First-principles data

Compound	Symmetry	System	Method	Result
cubic silver chromium telluride AgCr2Te4	Fd-3m, No. 227	neutral silver vacancy, Ag-rich chemical potentials	r2SCAN+rVV10	E_f 0.7 eV
TiTeSe	P2/m	-	r2SCAN+rVV10	geometric thickness of one layer (without vdW radii) 3.60 Å; interlayer spacing in the crystal 6.50 Å; distance of closest approach between atoms of different layers 3.78 Å